First-principles data

Within r2SCAN meta-GGA, the Zn$_5$Nb (010) surface [#65] is found to have a surface energy γ of 1.2 J/m2. HfBi$_3$Ge$_6$O$_{18}$ [#1] was studied in HSE06 hybrid DFT, where its computed minimum direct band gap equals 2.38 eV. Within r2SCAN meta-GGA, a neutral N monovacancy (VN) in BiN$_9$ [#2] (N-rich growth conditions) is found to have a formation energy of -0.6 eV. Within r2SCAN meta-GGA, TiNb3Al2C2 [P3m1] is found to have a shear modulus G of 122 GPa and a Young's modulus of 297 GPa. the AgCuIn2Te2Se2(120) surface [C2] was studied in r²SCAN+rVV10, where its surface energy γ equals 0.5 J/m2. the Rh$_3$HfC (111) surface [#221] was studied in r²SCAN+rVV10, where its surface energy γ equals 1.4 J/m2. GdNi2P2 [I4/mmm] was studied in r2SCAN meta-GGA, where its elongation of the equilibrium crystal shape equals 1, its degree of flatness of the equilibrium particle shape equals 1.43, its dominant facet family's share of the equilibrium crystal shape (ECS) area equals 66 %, its weighted surface energy of the Wulff shape equals 1.17 J/m2, its 5 nm particle formation energy equals -0.931 eV/atom and its degree of sphericity of the equilibrium crystal habit equals 0.90. Hf2InC MAX phase [P63/mmc] was studied in r²SCAN+rVV10, where its incompressibility equals 143 GPa.